Compound & Space group & System & Functional & Remark & Result \\
\hline
CH4(ads) on Al3Ti(110) (Al-term., 8.6 CH3/nm² preadsorbed) & - & 1.4 nm² cell & rev-vdW-DF2 & this method missed its lab check on clean surfaces; the surface itself rearranges; the layer rearranges into a lower form than its reference; an adsorbed state may be short-lived; the layer has a lower arrangement that the search missed; the layer is metastable & adsorption energy (negative if bound) -0.14 eV; change in adsorption energy from the clean surface (positive if weaker) -0.01 eV \\
polar orthorhombic (Pca21) HfO2 with Sc on 12.5% of the cation sites and compensating vacancies on 3.12% of the O sites & - & clamped to the polar phase's (001) plane at +2% biaxial strain, in its own lowest orientation, one quasi-random Hf28Sc4O62 cell & r2SCAN+rVV10 & not checked against measurements & theoretical band gap (counting any defect levels) 4.34 eV \\
ZB GaN containing 8.33% calcium and 4.17% niobium (cation basis) & - & stress-free, one quasi-random Ga42Ca4Nb2N48 cell & DFT-PBEsol & not checked against measurements & lattice constant a 4.572 Å \\
monoclinic ZrO2 & - & vacancy-Cl pair (V(O)–Cl(O)), charge 0, spin 1/2, on the O site with 3 Zr at a mean 2.09 Å and the O site with 3 Zr at a mean 2.09 Å, about C1 symmetry, nucleus: Zr with 6 O at 2.03 to 2.32 Å, 4.01 Å from the atom with the most spin & PBEsol on HSE06 geometries & - & net spin on the atom (in its Voronoi cell) -0.015 electrons \\
perovskite SrZrO3 supercell of 8 formula units with 1 Zr replaced by Zn and 1 O removed & - & lowest arrangement found, stress-free, space group P1, pseudocubic axes a ≤ b ≤ c, single domain at 0 K and fixed strain & r2SCAN+rVV10 with PBEsol's Born charges and ε∞ & not checked against measurements & permittivity between fields of ±1 MV/cm (along a) 31.5; polarization induced by 1 MV/cm (along a, in the stiffer sense) 2.69 μC/cm²; energy density stored at 1 MV/cm (along a, in the stiffer sense) 1.33 J/cm³; polarization induced by 1 MV/cm (along a, in the softer sense) 2.71 μC/cm²; energy density stored at 1 MV/cm (along a, in the softer sense) 1.36 J/cm³ \\
non-crystalline In–Ga–Zn oxide with [In]:[Ga]:[Zn] = 2:1:1 & - & In atom (with a share of the trapped electrons; neighbours O at 2.15, 2.22, 2.30, 2.41 and 2.50 Å; nearest metal Ga at 2.80 Å; 1.76 Å from the defect) at an O vacancy holding one H (charge -1; as H on metal; the missing O was bonded to 1 In, 1 Ga and 1 Zn; nearest metals Ga at 1.5 Å, In at 1.8 Å, Zn at 2.1 Å, In at 3.6 Å and In at 3.6 Å) & LAK on r2SCAN geometries & such values missed their lab check, which had only other elements; a learned potential made the glass; it may ionize in a larger cell; metals trap two of the electrons, and in HSE06 such forms are almost never as stable as charge +1 & quadrupole coupling C_Q of ¹¹⁵In 209 MHz; field-gradient asymmetry η 0.38 \\
Mo(N(CH3)2)4 adsorbed on Mo(321) precovered with 3.0 N(CH3)2 per nm² & - & 1.67 nm² cell & optB88-vdW//rev-vdW-DF2 & the same calculation in rev-vdW-DF2 missed its lab check on clean surfaces & adsorption energy (negative if bound) -2.09 eV \\
bare amorphous InGaZnO4 & - & band of the symmetric C-H stretch of CH3 bonded to Al (the lower in wavenumber of 2 such; one mode per cell) at the reacting site before the step AlMe2* → AlMe* + Me* (earlier: AlMe3 monomer dissociates at its bond to Me), 1.2 nm² cell & r2SCAN+rVV10 & such values missed their lab check in r2SCAN+rVV10; one small patch, and a learned potential made the glass & harmonic wavenumber 2945 cm-1; anharmonic wavenumber (Morse estimate) 2813 cm-1; harmonic wavenumber with D in place of H 2114 cm-1 \\
Ba-doped monoclinic Hf0.75Zr0.25O2 (P21/c) with Ba on 3.12% of cation sites and charge-compensating vacancies on 1.56% of O sites & - & stress-free, one quasi-random Hf23Zr8BaO63 cell & HSE06 on r2SCAN+rVV10 geometries & not checked against measurements & energy relative to the polar Pca21 phase -49.4 meV per formula unit \\
bare TiO2(101) in the anatase structure & - & reaction H2O → OH* + H* (dissociative adsorption), 1.16 nm² cell & r2SCAN+rVV10 & - & change in the cell's outward dipole (with the products adsorbed, from the surface before the step) 0.16 e Å \\
Al0.75Sc0.25N, layered hexagonal, buckling suppressed by constraint, Zr dopant on 6.25% and compensating V_cation on 2.08% of cation sites & - & clamped to the wurtzite phase's (0001) plane at +2% biaxial strain, one quasi-random Al32Sc12Zr3N48 cell & DFT-PBEsol & not checked against measurements & lattice constant a 3.349 Å; lattice constant c 4.390 Å \\
amorphous indium zinc oxide with an atomic In:Zn ratio of 5:1 & - & O atom (bonded to 4 In and 1 Zn; 3.52 Å from the defect) at an O vacancy holding two H (charge 0; as two H on metals; the missing O was bonded to 2 In and 1 Zn; nearest metals Zn at 1.9 Å, In at 2.2 Å, In at 2.4 Å, Zn at 3.2 Å and In at 3.4 Å) & DFT (r2SCAN) & not checked against measurements; a learned potential made the glass; the structure isn't a minimum in HSE06; with the core hole its sign may differ & initial-state O 1s binding-energy shift (relative to its element's mean in the defect-free film) 0.30 eV; initial-state O 1s binding-energy shift (relative to the same atom without the defect) 0.12 eV \\
transfer of one hydrogen atom from SiHCl3* to the surface, leaving SiCl3*, on Cl-modified CoSi(100) (Co/Si-terminated, 8.5 preadsorbed Cl/nm²) & - & 1.17 nm² cell & harmonic transition-state theory on optB88-vdW//rev-vdW-DF2 & the same calculation in rev-vdW-DF2 missed its lab check on clean surfaces' barriers; the layer rearranges into a higher form than its reference, and a lower one may exist; any barrier to entering the layer is left out; may be too fast, as any rise to the separated fragments isn't counted & log10 of the reaction probability per collision from the gas (300 °C, if the layer doesn't block it) -21.6 \\
tetragonal TiTaN2 & I41/amd & vacancy-mediated Ag diffusion on the N sublattice, an ordered alloy & PBEsol on r2SCAN geometries & the same calculation in r2SCAN missed its lab check & activation energy of diffusion at a fixed vacancy concentration 2.11 eV \\
the gas-phase protolysis NbBr5 + CH3CH(CH3)OH → Nb(CH3CH(CH3)O)Br4 + HBr & - & - & transition-state theory with Eckart tunneling on PBE0-D3(BJ)//ωB97X-D3(BJ) & the same calculation in ωB97M-V missed its lab check on rates; overstated, as the saddle lies below the reactants & log10 of the rate constant in cm³ molecule⁻¹ s⁻¹ (100 °C, high-pressure limit) -14.5; log10 of the rate constant in cm³ molecule⁻¹ s⁻¹ (200 °C, high-pressure limit) -14.7; log10 of the rate constant in cm³ molecule⁻¹ s⁻¹ (300 °C, high-pressure limit) -14.9; log10 of the rate constant in cm³ molecule⁻¹ s⁻¹ (400 °C, high-pressure limit) -15.0 \\
Ge & - & substitutional Hg, at the measured lattice, charge 0, spin 1, about C3v symmetry, nucleus: Ge with 4 Ge at 2.42 to 2.45 Å, 4.1 Å from the atom with the most spin, mean of 3 alike & PBEsol on HSE06 geometries & the ground state is unsure; probably depends on the cell's size; sensitive to the k-mesh & net spin on the atom (in its Voronoi cell) 0.011 electrons \\
the reaction SiF2I2* → SiF2I* + I* on Si-terminated Mo5Si3(110) & - & - & optB88-vdW//rev-vdW-DF2 & the same calculation in rev-vdW-DF2 missed its lab check & activation barrier from the adsorbed reactant 0.13 eV; energy of the transition state relative to the gas-phase reactant -0.49 eV \\
α-cristobalite SiO2(101) with 4.9 single silanols per nm² & - & reaction O-Ti(OtBu)3* + H2O → O-Ti(OH)(OtBu)2* + tBuOH (co-reactant's ligand exchange; following O-H* + Ti(OtBu)4 → O-Ti(OtBu)3* + tBuOH; the grafted Ti is bonded to one O of the surface), 1.63 nm² cell & transition-state theory on r2SCAN+rVV10 & this method missed its lab check on barriers; a higher saddle may lie on the way; the products lie above the transition state & log10 of the rate constant of crossing the barrier in s⁻¹ (from the adsorbed state, 300 °C) 8.2; log10 of the rate constant of crossing the barrier in s⁻¹ (from the adsorbed state, 400 °C) 8.7 \\
Mg at the Σ13 symmetric tilt grain boundary of hcp Ru with boundary plane (31-40) and tilt axis [0001] & - & one solute atom per 0.83 nm² & RPBE & the same calculation in r2SCAN missed its lab check & segregation energy from a substitutional site in bulk Ru (negative if bound) (most stable site) -1.25 eV \\
amorphous In-Ga oxide (In:Ga = 1:5) & - & O atom (bonded to 1 In and 2 Ga; 2.97 Å from the defect) at interstitial H (charge -1; as a hydroxyl; nearest metals Ga at 2.4 Å, Ga at 2.5 Å, Ga at 2.5 Å, Ga at 2.7 Å and Ga at 2.8 Å) & DFT (r2SCAN) & not checked against measurements; a learned potential made the glass; metals trap two of the electrons, and in HSE06 such forms are almost never as stable as charge +1; without the cell's charged background, about 0.2 eV higher per unit of positive charge; with the core hole its sign may differ & initial-state O 1s binding-energy shift (relative to its element's mean in the defect-free film) -0.24 eV; initial-state O 1s binding-energy shift (relative to the same atom without the defect) -0.56 eV \\
amorphous gallium zinc oxide with an atomic Ga:Zn ratio of 5:1 & - & Ga atom (with a share of the trapped electrons; neighbours O at 1.95, 1.97, 2.09 and 2.24 Å; nearest metal Zn at 2.34 Å; 3.68 Å from the defect) at interstitial H (charge -1; as a hydroxyl; nearest metals Zn at 2.5 Å, Ga at 2.5 Å, Zn at 2.6 Å, Ga at 2.8 Å and Ga at 3.0 Å) & DFT (r2SCAN) & not checked against measurements; a learned potential made the glass; metals trap two of the electrons; without the cell's charged background, about 0.2 eV higher per unit of positive charge; with the core hole its sign may differ & initial-state Ga 1s binding-energy shift (relative to its element's mean in the defect-free film) -0.60 eV; initial-state Ga 1s binding-energy shift (relative to the same atom without the defect) -0.91 eV \\
amorphous In-Ga-Zn oxide (In:Ga:Zn = 4:2:3) & - & Zn atom (bonded to 4 O; 3.52 Å from the defect) at an O vacancy with one H 2.2 Å away (charge -1; as H on metal; the missing O was bonded to 2 In and 2 Ga; the metals nearest to the vacant site are In at 1.5 Å, Zn at 1.7 Å, In at 2.3 Å, Ga at 2.8 Å and Ga at 3.7 Å) & HSE06 on r2SCAN geometries & such values missed their lab check; a learned potential made the glass; metals trap two of the electrons, and in HSE06 such forms are almost never as stable as charge +1 & quadrupole coupling C_Q of ⁶⁷Zn -22.3 MHz \\
wurtzite GaN & P63mc & Al on Ga's site next to interstitial N, charge +3, C3v symmetry, local vibrational mode: the 5th highest of 6, in a phonon gap & DFT (r2SCAN) & - & share of the mode's kinetic energy (on a Ga 2.68 Å from the defect's Al, the 3rd highest in share of 3 such) 0.02 \\
substrate-free Hf0.5Zr0.5O2 film 6 cation layers thick, cut parallel to the (111) plane of the monoclinic P21/c crystal & - & Hf and Zr in alternate planes, bare, doped with 2 La for Hf and 1 O vacancy per 49 Å² cell, dopants in the middle layers & LDA on r2SCAN+rVV10 geometries & not checked against measurements & solution energy (taking up hexagonal La2O3 and giving off monoclinic HfO2) 0.815 eV per La; magnitude of the change on doping in the vacuum-level step 0.47 eV \\